Simulation summary

With r²SCAN+rVV10, we obtain for Au(H5O2)(NO3)4·H2O (space group C2/c, No. 15) a mean Bader charge (Au) of 1.33 e, a mean Bader charge (N) of 0.90 e, a mean Bader charge (H) of 0.65 e and a mean Bader charge (O) of -0.63 e. Calculations on C13H9IN2O6 (space group P-1, No. 2) with r²SCAN+rVV10 yield a mean Bader charge (C) of 0.35 e, a mean Bader charge (H) of 0.25 e, a mean Bader charge (O) of -1.00 e, a mean Bader charge (N) of -0.50 e and a mean Bader charge (I) of 0.25 e. With r²SCAN+rVV10, we obtain for PdAl2Cl8 (space group P21/c, No. 14) a mean Bader charge (Pd) of 0.72 e, a mean Bader charge (Al) of 2.45 e and a mean Bader charge (Cl) of -0.70 e. Calculations on Pt8Zn2Al (space group C2/m, No. 12) with DFT (r2SCAN) yield a mean Bader charge (Pt) of -0.45 e, a mean Bader charge (Zn) of 0.72 e and a mean Bader charge (Al) of 2.18 e.